Simulation summary

| compound | symmetry | method | formation energy [eV/atom] |
|---|---|---|---|
| BaZnSn intermetallic | P6₃/mmc, #194 | r2SCAN | -0.64 |
| manganese tantalum oxide MnTaO₅ | Pnma, #62 | r²SCAN+U | -2.16 |
| YBi2SbO8 | Cmmm | r2SCAN | -1.76 |
| MgHfCo₄ intermetallic | F-43m, #216 | r2SCAN | -0.16 |
| Mg₂VIr₃ intermetallic | Cmmm, #65 | r2SCAN | -0.53 |
| Y₅RuSn₂ intermetallic | Pnma, #62 | r2SCAN | -0.69 |
| lanthanum zinc antimonide LaZn₂Sb₂ | P-3m1, #164 | r²SCAN+rVV10 | -0.58 |
| MgIn3Sn2 | Cmmm | r2SCAN | 0.03 |
| GdCrPoO₆ | P-31c, #163 | r2SCAN | -2.09 |
| Y₄N₂Te₂S | C2/m, #12 | r2SCAN | -1.92 |
| Y₃NiGa₅ intermetallic | P-62m, #189 | r2SCAN | -0.74 |
| VNi₅Pd₂ intermetallic | Pbam, #55 | r2SCAN | -0.05 |